{"formula": "TaNbN2", "sg": "P-6", "xc": "GGA-PBEsol", "unit-cell edge length a [Å]": 5.187, "c-axis lattice parameter [Å]": 5.786}
{"formula": "HfZr3O8", "sg": "Pmm2", "xc": "GGA-PBEsol", "calculated widest DOS gap near the Fermi level E_F [eV]": 4.088, "calculated ε(lowest unoccupied) − ε(highest occupied) [eV]": 4.088}